Calculated properties

Calculations on an In atom (bonded to 6 O; 2.71 Å from the defect) at interstitial H (charge +1; as a hydroxyl; nearest metals Zn at 2.4 Å, Zn at 2.5 Å, Ga at 2.6 Å, In at 2.7 Å and In at 2.8 Å) in a-InGaZnO (In:Ga:Zn = 4:2:3) with r2SCAN (remark: such values missed their lab check, which had only other elements; a learned potential made the glass) yield a quadrupole coupling constant C_Q of ¹¹⁵In of 240 MHz and an EFG asymmetry parameter η of 0.71. Calculations on an In atom (bonded to 5 O; 3.36 Å from the defect) at interstitial H (charge +1; as a hydroxyl; nearest metals Ga at 2.3 Å, Zn at 2.5 Å, In at 2.7 Å, Ga at 2.7 Å and Zn at 2.8 Å) in a-InGaZnO (In:Ga:Zn = 2:1:1) with HSE06 on r2SCAN geometries (remark: such values missed their lab check, which had only other elements; a learned potential made the glass) yield a quadrupole coupling constant C_Q of ¹¹⁵In of 95 MHz. Calculations on an In atom (neighbours O at 2.10, 2.12, 2.12 and 2.18 Å; H at 1.75 Å; nearest metal In at 3.22 Å; 1.75 Å from the defect) at interstitial H (charge -1; as H on metal; nearest metals In at 1.8 Å, In at 1.9 Å, Zn at 2.9 Å, In at 3.0 Å and Zn at 3.4 Å) in amorphous oxide of In and Zn in the atomic ratio 2:1 with r2SCAN (remark: such values missed their lab check, which had only other elements; a learned potential made the glass; usually not the lowest form at this charge; the sign means little, as η is near 1) yield a quadrupole coupling constant C_Q of ¹¹⁵In of -273 MHz and an EFG asymmetry parameter η of 0.95. Calculations on an In atom (bonded to 5 O; 3.56 Å from the defect) at interstitial H (charge -1; as H on metal; nearest metals Zn at 1.6 Å, Zn at 1.7 Å, Ga at 3.0 Å, In at 3.1 Å and Zn at 3.1 Å) in amorphous InGaZnO4 of low density (5.24 g/cm³) with LAK on r2SCAN geometries (remark: such values missed their lab check, which had only other elements; a learned potential made the glass; usually not the lowest form at this charge; includes a lasting rearrangement of the glass) yield a quadrupole coupling constant C_Q of ¹¹⁵In of 214 MHz. With HSE06 on r2SCAN geometries, we obtain for an In atom (bonded to 6 O; to 7 O without the defect; 2.60 Å from the defect) at an O vacancy (charge 0; the missing O was bonded to 4 In; nearest metals In at 1.7 Å, In at 2.3 Å, In at 2.6 Å, In at 2.7 Å and Ga at 3.4 Å) in amorphous In-Ga-Zn oxide (In:Ga:Zn = 10:1:1) (remark: such values missed their lab check, which had only other elements; a learned potential made the glass; it may ionize in a larger cell) a quadrupole coupling constant C_Q of ¹¹⁵In of -154 MHz. Calculations on an In atom (bonded to 6 O; 3.32 Å from the defect) at interstitial H (charge -1; as H on metal; nearest metals In at 1.8 Å, In at 2.1 Å, Zn at 2.6 Å, Ga at 3.1 Å and In at 3.2 Å) in amorphous In-Ga-Zn oxide (In:Ga:Zn = 3:1:2) with r2SCAN (remark: such values missed their lab check, which had only other elements; a learned potential made the glass; usually not the lowest form at this charge) yield a quadrupole coupling constant C_Q of ¹¹⁵In of 195 MHz and an EFG asymmetry parameter η of 0.88. With r2SCAN, we obtain for an In atom (bonded to 6 O at 2.09 to 2.46 Å) in a-InGaZnO (In:Ga:Zn = 2:1:2) (quenched sample no. 2, free of defects) (remark: such values missed their lab check, which had only other elements; a learned potential made the glass) a quadrupole coupling constant C_Q of ¹¹⁵In of 262 MHz and an EFG asymmetry parameter η of 0.11. With r2SCAN, we obtain for an In atom (bonded to 5 O; 3.40 Å from the defect) at interstitial H (charge -1; as H on metal; nearest metals In at 1.8 Å, Ga at 1.9 Å, Zn at 3.3 Å, In at 3.4 Å and In at 3.4 Å) in a-InGaZnO (In:Ga:Zn = 2:2:1) (remark: such values missed their lab check, which had only other elements; a learned potential made the glass; usually not the lowest form at this charge; includes a lasting rearrangement of the glass) a quadrupole coupling constant C_Q of ¹¹⁵In of -95 MHz and an EFG asymmetry parameter η of 0.87. With r2SCAN with semicore states, we obtain for an In atom (bonded to 5 O at 2.07 to 2.43 Å) in amorphous oxide of In and Ga in the atomic ratio 2:1 (quenched sample no. 1, free of defects) (remark: such values missed their lab check, which had only other elements; a learned potential made the glass) a quadrupole coupling constant C_Q of ¹¹⁵In of -218 MHz. With HSE06 on r2SCAN geometries, we obtain for an In atom (bonded to 5 O and 1 H; to 5 O without the defect; 1.89 Å from the defect) at an O vacancy holding two H (charge 0; as two H on metals; the missing O was bonded to 3 In and 1 Zn; nearest metals In at 2.0 Å, In at 2.5 Å, Zn at 2.5 Å, In at 2.7 Å and In at 2.8 Å) in a-InGaZnO (In:Ga:Zn = 5:1:3) (remark: such values missed their lab check, which had only other elements; a learned potential made the glass; includes a lasting rearrangement of the glass) a quadrupole coupling constant C_Q of ¹¹⁵In of 196 MHz. With LAK on r2SCAN geometries, we obtain for an In atom (bonded to 5 O; to 6 O without the defect; 3.89 Å from the defect) at interstitial H (charge -1; as a hydroxyl; nearest metals Ga at 2.4 Å, In at 2.6 Å, In at 2.7 Å, Ga at 2.8 Å and Ga at 2.9 Å) in amorphous oxide of In and Ga in the atomic ratio 1:1 (remark: such values missed their lab check, which had only other elements; a learned potential made the glass; the structure isn't a minimum in HSE06; metals trap two of the electrons, and in HSE06 such forms are almost never as stable as charge +1; includes a lasting rearrangement of the glass) a quadrupole coupling constant C_Q of ¹¹⁵In of -111 MHz. With r2SCAN, we obtain for an In atom (bonded to 5 O; 3.60 Å from the defect) at interstitial H (charge -1; as H on metal; nearest metals In at 1.8 Å, In at 2.5 Å, In at 2.9 Å, Zn at 3.3 Å and Zn at 3.5 Å) in a-InGaZnO (In:Ga:Zn = 4:1:1) (remark: such values missed their lab check, which had only other elements; a learned potential made the glass; usually not the lowest form at this charge; includes a lasting rearrangement of the glass) a quadrupole coupling constant C_Q of ¹¹⁵In of -282 MHz and an EFG asymmetry parameter η of 0.61. With r2SCAN with semicore states, we obtain for an In atom (bonded to 5 O at 2.10 to 2.18 Å) in amorphous In$_{2}$O$_{3}$ (a-In$_{2}$O$_{3}$) (quenched sample no. 1, free of defects) (remark: such values missed their lab check, which had only other elements; a learned potential made the glass) a quadrupole coupling constant C_Q of ¹¹⁵In of 319 MHz. Calculations on an In atom (bonded to 6 O; 3.25 Å from the defect) at interstitial H (charge -1; as a hydroxyl; nearest metals Ga at 2.4 Å, Ga at 2.5 Å, Ga at 2.5 Å, Ga at 2.7 Å and In at 3.3 Å) in a-InGaZnO (In:Ga:Zn = 1:3:2) with LAK on r2SCAN geometries (remark: such values missed their lab check, which had only other elements; a learned potential made the glass; it may ionize in a larger cell; metals trap two of the electrons, and in HSE06 such forms are almost never as stable as charge +1) yield a quadrupole coupling constant C_Q of ¹¹⁵In of -266 MHz. Calculations on an In atom (bonded to 5 O at 2.12 to 2.26 Å) in amorphous In-Ga-Zn oxide (In:Ga:Zn = 3:1:1) (defect-free, quenched sample 3) with r2SCAN with semicore states (remark: such values missed their lab check, which had only other elements; a learned potential made the glass) yield a quadrupole coupling constant C_Q of ¹¹⁵In of 179 MHz. With HSE06 on r2SCAN geometries, we obtain for an In atom (bonded to 5 O at 2.05 to 2.23 Å) in amorphous oxide of In and Zn in the atomic ratio 1:1 (quenched sample no. 4, free of defects) (remark: such values missed their lab check, which had only other elements; a learned potential made the glass) a quadrupole coupling constant C_Q of ¹¹⁵In of 426 MHz. With LAK on r2SCAN geometries, we obtain for an In atom (bonded to 6 O; 3.24 Å from the defect) at an O vacancy holding one H (charge -1; as H on metal; the missing O was bonded to 1 Ga and 2 Zn; nearest metals Zn at 1.6 Å, Zn at 1.9 Å, Ga at 2.0 Å, Zn at 2.9 Å and Ga at 3.3 Å) in a-InGaZnO (In:Ga:Zn = 1:1:2) (remark: such values missed their lab check, which had only other elements; a learned potential made the glass; it may ionize in a larger cell; metals trap two of the electrons, and in HSE06 such forms are almost never as stable as charge +1) a quadrupole coupling constant C_Q of ¹¹⁵In of 191 MHz. With r2SCAN, we obtain for an In atom (bonded to 6 O; 3.79 Å from the defect) at an O vacancy holding one H (charge -1; as H on metal; the missing O was bonded to 1 In and 3 Zn; nearest metals Zn at 1.6 Å, Zn at 1.8 Å, In at 2.0 Å, Zn at 2.1 Å and Zn at 3.5 Å) in a-InGaZnO (In:Ga:Zn = 1:1:4) (remark: such values missed their lab check, which had only other elements; a learned potential made the glass; it may ionize in a larger cell; metals trap two of the electrons, and in HSE06 such forms are almost never as stable as charge +1; the sign means little, as η is near 1) a quadrupole coupling constant C_Q of ¹¹⁵In of 119 MHz and an EFG asymmetry parameter η of 0.97.